caesium nitrite (CsNO₂) in Imm2 was studied in DFT (LDA), where its formation energy equals -1.2 eV atom⁻¹. Measurements on CsNO2 (cubic, Pm-3m) find a formation enthalpy of -369.4 kJ/mol (298 K).
ordered TaSi₀.₅Ge₁.₅ in P3m1 was studied in DFT (PBEsol), where its lowest q = 0 optical phonon frequency ν_opt (minus sign if imaginary) equals -43.65 cm-1.
Sr2WCO6 in P-1 was studied in vdW-DF3-opt1, where its average volume per atom equals 12 Å^3/atom.
Within RS-DDH, RbSnInF₆ in P1 is found to have a calculated E_g (direct) of 7.146 eV.
Ir4Ga3Si in P4/mmm was studied in DFT (PBEsol), where its average volume per atom equals 14 Å^3/atom.
Ti₂ZnSn in C2/m was studied in DFT (PBEsol), where its average volume per atom equals 17 Å^3/atom.
Within DFT (PBEsol), CaAg₂Ga₃ in P6/mmm is found to have a bulk modulus of 74 GPa.
CaInSiH in P3m1 was studied in rSCAN, where its calculated E_g (direct) equals 1.440 eV.
Within rev-vdW-DF2, BaMg₂CdGa in I4mm is found to have a DOS within ~0.2 eV of E_F of 0.589 states/eV per atom.
Within TPSS, GaBN2 in P-4m2 is found to have an average volume per atom of 9 Å^3/atom.
Within HSE06+D3(BJ), C₅P₄ in R3c (remark: without LO-TO splitting) is found to have a highest Γ-point phonon frequency of 1603 cm-1.
Within r2SCAN+rVV10, Mg₂Sc₆O in Fm3̄m is found to have a formation energy of -0.7 eV atom⁻¹.